| Crystal | Space group | System | measured | Theory | Remark | Result |
|---|---|---|---|---|---|---|
| Ga3V (100) surface | I4/mmm, no. 139 | 3.7 Å film | - | PBEsol | doubtful | spin polarization P close to the Fermi level 7.98 % |
| TiMo2 | I4/mmm | (110) surface, 8.8 Å film | - | r²SCAN | - | electronic DOS in a window of about ±0.2 eV centered on the Fermi energy 0.866 states/eV per atom |
| CuCNS | P63mc | Zr substituting for Cu, 1 in 8 | - | r²SCAN | - | net spin magnetic moment per cell 3 μB |
| SnPt2Sc | P63/mmc, no. 194 | neutral point defect Sc_i, 32-atom cell | - | r²SCAN | - | maximum displacement of a host atom from its unrelaxed position 0.655 angstrom |
| ScAuGa | P63/mmc | (11-20) surface, 6.6 Å film | - | r²SCAN | doubtful | electronic DOS in a window of about ±0.2 eV centered on the Fermi energy 0.748 states/eV per atom |
| Ga3ZnZr2 | R-3m, no. 166 | - | - | r²SCAN+SOC | - | electronic DOS in a window of about ±0.4 eV centered on the Fermi energy 0.439 states/eV per atom |
| orthorhombic AlGdO3 | - | point defect Ni_Al, 1 in 8 | - | PBEsol | - | length of lattice vector a 5.351 angstrom; cell parameter along the b axis 7.412 angstrom; unit-cell parameter c 5.227 angstrom; average nearest-neighbor distance at the 6-coordinate dopant site 1.944 angstrom; per-atom volume change ΔV/V_0 0.556 % |
| GaIn3P4 | R3m, no. 160 | point defect Si_P (site 4 of 8), 1 in 24 | - | SG4 | doubtful: it includes the strain energy of another functional's geometry | substitution energy E_sub 1.68 eV |
| Bi2Ni2HfMg (110) surface | I-42d, no. 122 | 4.4 Å film | - | PET-OMat-S+D3(BJ) (machine-learned potential) | - | specific surface energy 1.37 J/m² |
| Sn2Au5Sb2 | C2/m, no. 12 | neutral point defect Sn_Sb, 27-atom cell, from the pure elements | - | GAM | doubtful: it includes the strain energy of another functional's geometry | formation energy E_f -0.32 eV |
| Cu3TiS4 | P-43m, no. 215 | - | - | r²SCAN | - | length of lattice vector a 5.447 angstrom |
| Ta2O5 | Pmmn, no. 59 | point defect As_O (site 1 of 3), 2.5% As | undoped Ta2O5 (phase not stated): band gap = 3.9 eV | r²SCAN+D3(BJ)-ATM | - | calculated widest band gap in the vicinity of the Fermi level 1.143 eV; calculated gap between the highest occupied and lowest unoccupied levels 1.143 eV |
| MoTiW2Te8 | Pmm2, no. 25 | neutral point defect Te_i, 24-atom cell, from the pure elements | - | rVV10 | doubtful: a reported test of magnetic order or of stability may not show what is said of it | formation energy E_f 2.56 eV |
| Bi2HgSn2 (100) surface | P4/mbm, no. 127 | 12.9 Å film | - | r²SCAN | - | electronic DOS in a window of about ±0.2 eV centered on the Fermi energy 0.263 states/eV per atom |
| YbBr2 | Pnnm | (001) surface, 10.6 Å film | - | HSE06 | 4f levels left out | ionization energy 7.25 eV |
| Pd10ScLaGe4 | C2/m, no. 12 | - | - | optB88-vdW | - | electronic DOS in a window of about ±0.4 eV centered on the Fermi energy 0.477 states/eV per atom |
| Al5P2As2Sb | R3m, no. 160 | - | - | LDA | - | reciprocal of the direction-averaged inverse hole effective mass 0.280 m_e |
| HgGe2S2 | R-3m, no. 166 | point defect Se_S, 1 in 14 | - | r²SCAN | doubtful: two programs disagree under PBEsol | unit-cell parameter c 32.42 angstrom |
| BiKSSe | R3m, no. 160 | - | - | HSE12 | - | calculated widest band gap in the vicinity of the Fermi level 2.131 eV; calculated gap between the highest occupied and lowest unoccupied levels 2.131 eV |
| Co6HfAs4 | P-6m2, no. 187 | - | - | r²SCAN | - | electronic DOS in a window of about ±0.4 eV centered on the Fermi energy 0.722 states/eV per atom |
| Al2Te2Se | I41md, no. 109 | - | - | DD-RSH-CAM | - | calculated E_g 2.73 eV |
| WNaCs2F6 | Fm-3m, no. 225 | neutral point defect v_F, 30-atom cell | - | r²SCAN+D3(BJ) | doubtful: the average over energy may be far from the value at the Fermi level itself, and can even change the other way | electronic DOS in a window of about ±0.4 eV centered on the Fermi energy 0.802 states/eV per atom |
| Co3Ru7 | P-6m2, no. 187 | point defect Mn_Co (site 1 of 2), 11.1% Mn | - | GAM | - | electronic DOS in a window of about ±0.4 eV centered on the Fermi energy 1.007 states/eV per atom; spin polarization P close to the Fermi level -10.39 %; net spin magnetic moment per cell 14.35 μB; maximum site-projected spin moment 3.064 μB |
| orthorhombic PtSi | Pnma, no. 62 | point defect W_Pt, 1 in 16 | - | PET-OMat-S (machine-learned potential) | - | substitution energy E_sub 1.55 eV |